First-principles data

Q: What does optPBE-vdW give for the (110) surface plane of Ti₄CuZn (P4/mmm) (6.2 Å thick film) (remark: doubtful: it includes the strain energy of another functional's geometry)?
A: The surface energy σ is 2.0 J/m².